crystal; space group; case; functional; result
VNb4N5; P-6m2; -; mBEEF; density of states within about 0.2 eV of the Fermi level 0.118 states/eV per atom
Zr3InB; Pm-3m; -; optPBE-vdW; "density of states within about 0.2 eV of the Fermi level 0.613 states/eV per atom; shear modulus (Hill average) 75.35 GPa; Young's modulus (Hill average) 184.9 GPa; elastic constant C11 246.5 GPa; elastic constant C12 46.37 GPa; elastic constant C44 62.24 GPa"
FePb2; I4/mcm; -; DFT (PBEsol); "density of states within about 0.2 eV of the Fermi level 0.798 states/eV per atom; spin polarisation near the Fermi level -43.56 %; shear modulus (Hill average) 37.10 GPa; Young's modulus (Hill average) 94.25 GPa; elastic constant C11 119.7 GPa; elastic constant C12 30.56 GPa"
InAgSeTe; R-3m; -; DFT (r2SCAN); density of states within about 0.2 eV of the Fermi level 0.142 states/eV per atom
NbCu5; F-43m; on the lattice of ZrCu5; SCAN+rVV10; density of states within about 0.2 eV of the Fermi level 0.470 states/eV per atom
CaLaIr; P3m1; on the lattice of SrLaIr; DFT (r2SCAN); "density of states within about 0.2 eV of the Fermi level 0.532 states/eV per atom; mean Fermi velocity 3.323 10⁵ m/s; Drude plasma energy (mean over directions) 2.321 eV; Drude plasma energy (in the basal plane) 2.230 eV; Drude plasma energy (along c) 2.494 eV; resistivity times mean free path, ρλ (mean over directions) 36.71 10⁻¹⁶ Ω m²"
SrGaP; P4/nmm; -; DFT-LDA; density of states within about 0.2 eV of the Fermi level 0.234 states/eV per atom
Ni3Sb; P63/mmc; -; PBEsol+SOC; density of states within about 0.2 eV of the Fermi level 0.779 states/eV per atom